## a-InGaZnO4 at a low density of 5.53 g/cm³, O atom (neighbours Zn at 1.98 Å (which has 4 O), In at 2.11 Å (6 O), In at 2.13 Å (6 O), Zn at 2.19 Å (5 O)), defect-free, melt-quenched sample 1, broadened by 1 eV, energy scale aligned to the experimental peak of ZnO
r²SCAN with a full core hole results
remark: not checked against measurements; a learned potential made the glass
peak cross-section of the O K-edge absorption (1st of 3 peaks): 0.74 Mb
peak cross-section of the O K-edge absorption (2nd of 3 peaks): 0.67 Mb
peak cross-section of the O K-edge absorption (3rd of 3 peaks): 1.13 Mb